Calculated properties

Task: estimate the DFT (r2SCAN) result for TiFeNiAl (No. 129) (remark: the magnetic order is undecided).
Answer: maximum local magnetic moment 0.56 μB, magnetization 0.00 T, absolute DOS spin polarization at E$_{F}$ 0.0 % and E(lowest non-FM order) − E(FM) -3 meV per magnetic atom

Q: What does DFT (r2SCAN) give for EuCO3 (R3m)?
A: The maximum local magnetic moment is 6.78 μB, the magnetization is 1.29 T and the E(lowest non-FM order) − E(FM) is 4 meV per magnetic atom.